{"formula": "rutile vanadium dioxide", "sg": "P4_2/mnm", "case": "S-for-O substitution (S_O), 1 of 16 replaced", "xc": "r2SCAN meta-GGA", "remark": "doubtful", "substitutional energy [eV]": 3.47}